Calculated properties

DFT-r2SCAN predicts that the point defect V_Rh (q = 0) (site 1 of 2) in Al5PtRh4 in #123 (40 atoms per supercell) has an average outward displacement of the defect's nearest neighbors of -0.076 Å and a maximum host-atom displacement Δr_max of 0.123 Å. DFT-r2SCAN gives a neutral He vacancy in CaHe2ZrF6 in Fm-3m (40-atom cell) an average outward displacement of the defect's nearest neighbors of -0.002 Å and a maximum host-atom displacement Δr_max of 0.002 Å. DFT-r2SCAN predicts that the point defect V_Cu (q = 0) (next to 4 Cu, 4 Mo and 4 Pt) in Cu3Pt2Mo3 in #115 (32 atoms per supercell) has an average outward displacement of the defect's nearest neighbors of -0.015 Å and a maximum host-atom displacement Δr_max of 0.056 Å. DFT-r2SCAN predicts that the point defect V_Al (q = 0) (next to 6 Al, 4 Ni and 4 Pt) in Al6CuNi3Pt2 in #38 (24 atoms per supercell) has an average outward displacement of the defect's nearest neighbors of -0.010 Å and a maximum host-atom displacement Δr_max of 0.097 Å. DFT-r2SCAN gives the point defect V_S (q = 0) (next to 3 Hg and 1 Zn) in ZnHg6CdS8 in #111 (32 atoms per supercell) an average outward displacement of the defect's nearest neighbors of -0.287 Å and a maximum host-atom displacement Δr_max of 0.812 Å. DFT-r2SCAN gives the point defect Al_Au (q = 0) (site 3 of 3) in AlAu4Ba2Ge3 in #115 (30 atoms per supercell) an average outward displacement of the defect's nearest neighbors of 0.000 Å and a maximum host-atom displacement Δr_max of 0.068 Å. DFT-r2SCAN predicts that the point defect Pd_Pt (q = 0) in PdPtSc2 in #123 (32 atoms per supercell) has an average outward displacement of the defect's nearest neighbors of 0.013 Å and a maximum host-atom displacement Δr_max of 0.021 Å. DFT-r2SCAN gives the point defect V_Pd (q = 0) in Pd2Pt3Ba8 in #12 (26 atoms per supercell) an average outward displacement of the defect's nearest neighbors of 0.097 Å and a maximum host-atom displacement Δr_max of 0.105 Å. r2SCAN+rVV10 gives the point defect Se_Mo (q = 0) (site 2 of 2) in SnMo2Se6 in #8 (27 atoms per supercell) an average outward displacement of the defect's nearest neighbors of 0.117 Å and a maximum host-atom displacement Δr_max of 0.541 Å. DFT-r2SCAN predicts that a neutral Ag vacancy in AgCu7 in Cmmm (32-atom cell) has an average outward displacement of the defect's nearest neighbors of -0.075 Å and a maximum host-atom displacement Δr_max of 0.086 Å. r2SCAN+D3(BJ) gives a neutral Mo vacancy (site 4 of 4) in Mo4S7Se in P3m1 (36-atom cell) an average outward displacement of the defect's nearest neighbors of 0.071 Å and a maximum host-atom displacement Δr_max of 0.102 Å. DFT-r2SCAN predicts that the point defect V_Se (q = 0) (site 3 of 3) in Pb8Se3Te5 in #25 (32 atoms per supercell) has an average outward displacement of the defect's nearest neighbors of -0.022 Å and a maximum host-atom displacement Δr_max of 0.513 Å. DFT-r2SCAN predicts that the point defect Al_Sc (q = 0) (site 1 of 4) in Al3Sc5N8 in #99 (32 atoms per supercell) has an average outward displacement of the defect's nearest neighbors of -0.055 Å and a maximum host-atom displacement Δr_max of 0.078 Å. DFT-r2SCAN predicts that the point defect V_Al (q = 0) (12-fold site) in Al4Cu2Rh in #65 (42 atoms per supercell) has an average outward displacement of the defect's nearest neighbors of -0.041 Å and a maximum host-atom displacement Δr_max of 0.095 Å. DFT-r2SCAN predicts that the point defect Al_In (q = 0) (site 2 of 2) in AlIn3Sb4 in #38 (32 atoms per supercell) has an average outward displacement of the defect's nearest neighbors of -0.122 Å and a maximum host-atom displacement Δr_max of 0.129 Å. DFT-r2SCAN predicts that a neutral Al vacancy (site 5 of 6) in ScGaAl6N8 in Pm (32-atom cell) has an average outward displacement of the defect's nearest neighbors of 0.192 Å and a maximum host-atom displacement Δr_max of 0.207 Å. DFT-r2SCAN gives a neutral Sn-on-Se antisite (next to 5 Pb and 1 Sn) in Pb3SnSe4 in P-1 (32-atom cell) an average outward displacement of the defect's nearest neighbors of -0.008 Å and a maximum host-atom displacement Δr_max of 0.184 Å. DFT-HSE06 predicts that a neutral Se vacancy (3-fold site) in Ga2Se3 in I41md (40-atom cell) has an average outward displacement of the defect's nearest neighbors of 0.051 Å and a maximum host-atom displacement Δr_max of 1.064 Å. DFT-r2SCAN gives the point defect V_Mg (q = 0) (next to 2 Ga and 10 Mg) in GaCrMg14 in #187 (32 atoms per supercell) an average outward displacement of the defect's nearest neighbors of -0.042 Å and a maximum host-atom displacement Δr_max of 0.164 Å. DFT-r2SCAN gives a neutral Zn vacancy (site 2 of 4) in Mg4LaZn8 in C2/m (26-atom cell) an average outward displacement of the defect's nearest neighbors of -0.046 Å and a maximum host-atom displacement Δr_max of 0.099 Å. DFT-r2SCAN gives a neutral Ga vacancy in YRhGa in Pnma (24-atom cell) an average outward displacement of the defect's nearest neighbors of 0.068 Å and a maximum host-atom displacement Δr_max of 0.241 Å. DFT-r2SCAN predicts that the point defect V_Sr (q = 0) in Ga4CaSr in #216 (48 atoms per supercell) has an average outward displacement of the defect's nearest neighbors of -0.063 Å and a maximum host-atom displacement Δr_max of 0.361 Å. DFT-r2SCAN predicts that the point defect Vac_N (q = 0) (next to 3 Mo and 3 V) in Mo3VN4 in #187 (32 atoms per supercell) has an average outward displacement of the defect's nearest neighbors of 0.033 Å and a maximum host-atom displacement Δr_max of 0.102 Å. DFT-r2SCAN gives the point defect Vac_O (q = 0) (next to 2 Fe and 4 Mg) in FeVMg6O8 in #123 (32 atoms per supercell) an average outward displacement of the defect's nearest neighbors of -0.056 Å and a maximum host-atom displacement Δr_max of 0.274 Å.